First-principles data

We ran r2SCAN with HSE06 band edges on Nb on In's site in ZnInGaO4 (R3m) (in the growth that favours it most, with chemical potentials relative to the elements of -2.75 eV for Nb and -0.02 eV for In) (remark: not checked against measurements) and found that its defect formation energy at the valence band maximum (q = +2) is -4.46 eV and its E_form (E_F at midgap) is -1.43 eV.